Simulation summary

Compound  Symmetry  Case  Method  Remark  Result
CrTi2NbN4  P2/m  -  DFT-HSE06  -  theoretical band gap 0.00 eV
Ti2Nb2CN3(110) surface  P4mm, no. 99  8.7 Å thick film  DFT-HSE06  -  work function 2.97 eV
cobalt distannide  I4/mcm, no. 140  Ni incorporated on the Sn sublattice, Ni doping level: 6.25%  DFT-r2SCAN  -  lattice constant a 6.295 Å; lattice constant c 5.391 Å; mean distance from the doped site to its 15 nearest neighbours 3.198 Å; change in volume per atom -1.174 %
Y4SiPTeSe  P2/m, no. 10  -  revTPSS  doubtful: it includes the strain energy of another functional's geometry  energy of formation -1.57 eV/atom
CsOsNO3(010) surface  Pnma, no. 62  10.9 Å thick film  MGGAC  -  ionization energy 7.38 eV
zinc-blende BePo  F-43m  -  DFT-HSE06  -  theoretical smallest direct gap 2.542 eV; hole mass (harmonic mean over directions) 0.197 m_e
ZrPd6Au2  C2/m  (100) surface, 12.6 Å film  HISS  -  theoretical band gap 0.00 eV
Ca2MnSe3  Cmcm, no. 63  Ga incorporated on the Mn sublattice, substitution level 1/6  DFT-r2SCAN  -  lattice constant a 4.107 Å; lattice constant b 13.34 Å; lattice constant c 11.30 Å; mean distance from the doped site to its 4 nearest neighbours 2.527 Å; change in volume per atom -0.262 %
Cu2Te  Cmcm  sheet, 1 layer  r2SCAN+D3(BJ)  -  energy of formation 0.14 eV/atom
lead orthogermanate  Pmc21, no. 26  -  DFT-r2SCAN  -  hole mass (harmonic mean over directions) 1.063 m_e; energy of mixing from Pb3O4 and Ge3O4 in the P42/mbc structure 113.3 meV/atom
MgRu2Sn2(100) surface  P4/mbm, no. 127  7.4 Å thick film  r2SCAN+SOC  -  density of states within about 0.2 eV of the Fermi level 0.997 states/eV per atom
Mg2Y3Sc  -  (101) slab, approximately 14 Å in thickness, {301}-oriented with respect to the parent tetragonal axes  DFT-HSE06  -  theoretical band gap 0.00 eV
NbCoCuIn  F-43m  Ru substituting for Co, 1 in 8  r2SCAN+rVV10  -  substitution energy -0.19 eV
TiIr2Co3Al2  P-4m2, no. 115  neutral vacant Co site (14-fold site), 32-atom simulation cell  DFT-PBEsol  -  density of states within about 0.4 eV of the Fermi level 0.735 states/eV per atom; spin polarisation near the Fermi level -41.95 %; net spin moment of the cell 12.74 μB; largest spin moment on one atom 1.557 μB
Mg4Ti2SiGeN8  Pm, no. 6  -  PET-OMat-S+D3(BJ) (machine-learned potential)  -  bulk modulus 154 GPa
TiTaCo2AlNi3  Pmm2, no. 25  -  DFT-r2SCAN  doubtful: it includes the strain energy of another functional's geometry  energy of mixing from TiTaCo2Al4 and TiTaCo2Ni4 in the Pmm2 structure -24.68 meV/atom